Computed values

1. a-In-Ga-O (cation ratio In:Ga = 1:1), O atom (bonded to 1 In and 2 Ga at 1.83 to 2.11 Å), no defects, quench #1: r²SCAN (remark: such values missed their lab check; a learned potential made the glass) ¹⁷O quadrupolar coupling constant C_Q 5.83 MHz, electric-field-gradient (EFG) asymmetry η 0.47
2. Si-terminated hexagonal MoSi2(10-11) with one Mo atom 1.2 Å below the surface replaced by Hf: r2SCAN+rVV10 on rescaled rev-vdW-DF2 geometries (remark: the same calculation in rev-vdW-DF2 missed its lab check on pure metals) substitutional energy of Hf at the Mo site (μ_Hf and μ_Mo from the pure solids) -0.19 eV, E_seg (vs. equivalent site 4.6 Å deep, negative when this site is preferred) -0.47 eV
3. gas-phase EI fragmentation WHCl4 + e⁻ → [WCl4]⁺ + H + 2e⁻: ωB97M-V//ωB97X-D3(BJ) (remark: not checked against measurements) thermodynamic threshold (T = 0 K) 10.08 eV
4. one F atom on free-standing monovacancy (V_C) graphene: r2SCAN+rVV10 (remark: barely checked against measurements) E(host) + E(free atom) − E(host + atom) at the lowest-energy site 4.43 eV, energy relative to ½ F2 (at its deepest site) -3.59 eV